InSbTe3, two-dimensional (2D) nanosheet, +1.5% in-plane biaxial strain by PBEsol -> calculated Eg (direct) 0.999 eV